First-principles data

## hydroxylated monoclinic HfO2(-111), with 2.3 terminal OH and 2.3 bridging OH per nm², surface O atom (bonded to 3 Hf, and to Al of the adsorbate; 1.1 Å below the adsorbate-free surface's top heavy atom) beside intact adsorbed AlCl3, coverage 0.76 per nm²
r2SCAN+rVV10 results
minimum O–Hf bond length: 2.23 angstrom
maximum O–Hf bond length: 2.27 angstrom
r(O_surf–Al_ads): 1.94 angstrom